Simulation summary

Q: What does AM05 give for YP5 (P21/m) (+2% uniaxial strain along [100]) (remark: doubtful: the gap is so narrow that the bands may be crossed or inverted)?
A: The computed band gap is 0.10 eV.

Task: estimate the HSE06@PBE result for MgIn2S4 (P63mc) (+1% uniaxial deformation along [1-100], cell otherwise fixed).
Answer: computed minimum direct band gap 1.485 eV

Task: estimate the PBEsol+D3(BJ) result for C5N4 (R3c) (at p = 1 GPa).
Answer: cell volume per atom 12.5 Å3/atom

Q: What does PBEsol give for Zn2Fe3Ge (R-3m)?
A: The cell volume per atom is 12.8 Å3/atom.

Task: estimate the PBEsol result for Sr2PtH4 (I4/mmm).
Answer: lowest optical phonon frequency at Γ (imaginary shown as negative) 84.86 cm^-1

Task: estimate the r2SCAN result for Ba4PI5 (Immm).
Answer: cell volume per atom 46.7 Å3/atom

Q: What does PBEsol give for HfTi2C (Cmmm)?
A: The D(E) averaged from about 0.2 eV below to about 0.2 eV above EF is 0.798 states/eV per atom and the ⟨vF⟩ is 2.836 10⁵ m/s.

Q: What does r2SCAN give for Ti5Fe (C2/m) (remark: doubtful: it includes the strain energy of another functional's geometry)?
A: The ΔEf is -0.02 eV per atom.

Q: What does SevenNet-l3i5 (machine-learned potential) give for Mo2Ga2C (P63/mmc) (+1.6% uniaxial strain along [0001])?
A: The E_strained − E_unstrained is 1.829 meV per atom and the σ (uniaxial, tension positive) is 2.408 GPa.

Q: What does PBEsol give for Hf3Ir (Pm-3n)?
A: The cell volume per atom is 18.6 Å3/atom.

Q: What does PET-OMAD-S (machine-learned potential) give for Zr4TaC3N2 (R-3m)?
A: The VRH shear modulus G is 153.8 GPa, the Hill Young's modulus EH is 381.1 GPa, the elastic tensor component C11 is 436.5 GPa, the elastic tensor component C12 is 132.2 GPa, the elastic tensor component C13 is 160.0 GPa and the elastic tensor component C33 is 409.6 GPa.

Task: estimate the PBEsol result for MnAl (P4/mmm) (-1.5% uniaxial strain along [001]).
Answer: D(E) averaged from about 0.2 eV below to about 0.2 eV above EF 0.541 states/eV per atom, ⟨vF⟩ 4.599 10⁵ m/s, spin polarisation near the Fermi level -41.06 %, largest single-site spin moment (m_max) 2.247 Bohr magnetons, E_strained − E_unstrained 0.678 meV per atom and σ (uniaxial, tension positive) -1.053 GPa
As measured, unstrained MnAl (τ, P4/mmm) has an ordered moment of 1.94 μB (for Mn).